Calculated properties

Nb1 S6 Sn3 Ta2(0001) surface in P6₃, hexagonal by r2SCAN+rVV10 -> surface energy γ 0.47 J m-2
CaCl₂ (calcium dichloride) in Pa-3, cubic, (201) surface by r2SCAN+rVV10 -> surface energy γ 0.45 J m-2
Li₂CrO₄ (dilithium chromate) in R-3, rhombohedral, (21-31) surface, spin-unpolarized by r2SCAN -> surface energy γ 0.42 J m-2
Cr5 Mn2 O12 Sb1(0001) surface in P-3m1, trigonal by r2SCAN (remark: may be polar) -> surface energy γ 0.68 J m-2